When ScLa2CaTe4 (P2/m) is calculated with r2SCAN+rVV10, the perceptual lightness L* is 43, the color coordinate a* is 7, the color parameter b* is -16 and the C*ab is 17.